DFT results

At the DD-RSH-CAM level, a H dopant on an O site in anatase (titanium(IV) oxide) shows a nearest-neighbor H-Ti distance (charge state +1) of 2.05 angstrom and a displacement of H from the lattice site in charge state +1 of 0.07 angstrom.